| formula | case | functional | remark | E(+2/0) − EV(β-Ga2O3) [eV] |
|---|---|---|---|---|
| O vacancy defect near the interface of an amorphous Al2O3 film with a β-Ga2O3(-201) substrate | 1.1 Å from interface 1 on the amorphous Al2O3 side | HSE | one site in one model; a lower structure may be missing; this method missed its lab check | 3.57 |